DFT results

Task: estimate the r2SCAN+rVV10 result for a neutral Se atom on Ge's site in clean Ge(001)-2x1 with its in-plane lattice constant changed by −3.0% (1.20 nm² cell) (remark: this method missed its lab check; includes a rearrangement of the surface; may include the trapping of the dopant's carrier).
Answer: ΔE_seg (L9 → L4, sub-dimer-row site), <0 favourable -1.01 eV